When the protolysis of Ru(Et)Cp(CO)2 with CH3SH in the gas phase, yielding Ru(C2H5)(CH3S)(CO)2 + CpH is calculated with ωB97X-D3(BJ), the S(products) − S(reactants) at 298 K and 1 bar is 15.3 J/(mol K) and the zero-point vibrational energy contribution to the heat of reaction is 2.2 kJ/mol.

When (100) cleavage through a layer of substitutional S on Mo sites in cubic molybdenum [Im-3m] (2.52 S atoms/nm² (1 per 4 primitive surface cells), charge-neutral supercell, cleaved between atomic layers 1.58 Å apart) is calculated with DFT-r2SCAN (remark: r2SCAN probably overstates the clean faces' magnetism), the energy per unit area to pull the two half-crystals rigidly apart by 2.2 Å is 5.396 J/m2 and the unrelaxed cleavage energy at full separation is 6.359 J/m2.

We ran LDA + Landauer transport on the C40 VSi2(0001) / 7 O atoms per nm² / C40 VSi2(0001) junction (listed from the bottom up, close-packed rows parallel) (remark: the same calculation in r2SCAN missed its lab check on sharp joins of pure metals; an idealized interface; its magnetic state is unsure; a lower structure may exist) and found that its specific resistance, ↑ spin channel only is 6.21 fΩ m² and its spin-down resistance-area product is 5.80 fΩ m².

When one Hf atom on free-standing graphene with a six-atom hole (one ring) whose 6 rim atoms each carry one F is calculated with rev-vdW-DF2 on r2SCAN+rVV10 geometries (remark: the same calculation in r2SCAN+rVV10 missed its lab check; a lower state that displaces an atom of the sheet isn't counted), the E_ads at the most favorable site, referenced to the isolated atom, positive for binding is 1.97 eV and the energy at the most stable site relative to an adatom on the pristine sheet is -0.35 eV.